First-principles data

At the r²SCAN on r²SCAN+rVV10 geometries level, a surface O atom (bonded to H and 2 Al, and to Hf of the adsorbate; donating 2 H bonds to O; level with the adsorbate-free surface's top heavy atom) beside the adsorbed product of the step O-H* + HfI4 → O-HfI3* + HI on hydroxyl-covered (0001) face of alpha-Al2O3 bearing 15.3 bridged OH groups per square nanometre (surface coverage 0.73 nm⁻²) (remark: the product may have lower forms) shows a ground-state q_Bader(O) of -1.50 e and a QTAIM charge of O in the presence of the core hole, including the hole's charge of -1.11 e. According to r2SCAN, Mg on In's site next to Mo on In's site in bixbyite In2O3 (space group Ia-3) (charge +2, on the In site with 6 O at 2.18 Å and the In site with 6 O at 2.13 to 2.23 Å, atom: O with 1 Mo at 1.82 Å and 2 In at 2.33 to 2.43 Å, 1.8 Å from the defect) has an O Bader charge q (ground state) of -1.10 e and a Bader charge difference Δq of O (defective minus pristine crystal) of 0.19 e. According to r2SCAN, a La–S defect pair (La_{Hf}–S_{O}) in monoclinic HfO2 (+1 charge state, on the oxygen site with 3 hafnium neighbors between 2.04 and 2.14 Å) has an O QTAIM charge (single atom, 2.9 Å from the defect centre, higher-valued of 2 site types there) of -1.18 e, an atoms-in-molecules (AIM) charge of one oxygen atom 3.2 Å from the defect's center of -1.31 e, an atoms-in-molecules (AIM) charge of one oxygen atom 3.3 Å from the defect's center of -1.35 e, an atoms-in-molecules (AIM) charge of one oxygen atom 3.8 Å from the defect's center of -1.34 e, an atoms-in-molecules (AIM) charge of one hafnium atom 3.9 Å from the defect's center of 2.62 e and an average Bader charge of 2 O atoms 3.9 Å from the defect center of -1.34 e. At the r2SCAN level, Hf on Y's site next to Zr on Y's site in cubic Y2O3 (space group Ia-3) (charge 0, on the Y site with 6 O at 2.25 to 2.33 Å) shows an atoms-in-molecules (AIM) charge of one oxygen atom 3.9 Å from the defect's center of -1.43 e, an atoms-in-molecules (AIM) charge of one oxygen atom 4.2 Å from the defect's center of -1.43 e, an atoms-in-molecules (AIM) charge of one oxygen atom 4.3 Å from the defect's center of -1.45 e, an atoms-in-molecules (AIM) charge of one yttrium atom 4.9 Å from the defect's center of 2.21 e and an atoms-in-molecules (AIM) charge of one yttrium atom 5.0 Å from the defect's center of 2.20 e. At the r2SCAN level, a Ge–Ta defect pair (Ge_{Zr}–Ta_{Zr}) in monoclinic ZrO2 (net charge +1 e) shows an average Bader charge of 2 O atoms 3.0 Å from the defect center of -1.29 e, an atoms-in-molecules (AIM) charge of one zirconium atom 3.1 Å from the defect's center of 2.68 e, an atoms-in-molecules (AIM) charge of one oxygen atom 3.1 Å from the defect's center of -1.30 e, an atoms-in-molecules (AIM) charge of one oxygen atom 3.2 Å from the defect's center of -1.33 e, an average Bader charge of 2 O atoms 3.8 Å from the defect center of -1.33 e and an atoms-in-molecules (AIM) charge of one zirconium atom 4.1 Å from the defect's center of 2.67 e. According to r²SCAN on r²SCAN+rVV10 geometries, an O atom (in C3H9O5Si; bonded to O and C) of the adsorbed product of the step O-SiMe(OMe)2* + O3 → O-Si(OMe)2(OOOMe)* (earlier: SiMe(OMe)3 binds at O-H and loses OMe as MeOH) on (101) surface of α-cristobalite SiO2 with a single-silanol density of 4.9 nm⁻² (surface coverage 0.61 nm⁻²) (remark: the product may have lower forms) has a ground-state q_Bader(O) of -0.50 e. At the r²SCAN on r²SCAN+rVV10 geometries level, a surface O atom (bonded to 4 La; 1.3 Å below the adsorbate-free surface's top heavy atom; one of 2 alike) beside reacted Si2Cl6 (split into Cl4Si2 (on La and O) and 2 × Cl (on La)) on adsorbate-free hexagonal La2O3(0001) (surface coverage 0.83 nm⁻²) (remark: other products may be lower) shows a ground-state q_Bader(O) of -1.35 e and a range of initial-state O 1s core-level shifts among like atoms (max − min) of 0.06 eV. At the r²SCAN on r²SCAN+rVV10 geometries level, an O atom (in ClHOSn; bonded to H and Sn, and to Zn of the surface; donating an H bond to O) of the adsorbed product of the step O-SnCl3* + H2O → O-SnCl2(OH)* + HCl (earlier: SnCl4 binds at O-H and loses Cl as HCl) on hydroxylated wurtzite ZnO(0001), with 5.6 bridging OH per nm² (coverage 0.92 per nm²) (remark: the slab has an unscreened polarization field; the product may have lower forms) shows a ground-state q_Bader(O) of -1.31 e, a QTAIM charge of O in the presence of the core hole, including the hole's charge of -0.83 e and an adsorbate Bader electron gain in the core-hole state (overstates charge transfer) of 0.31.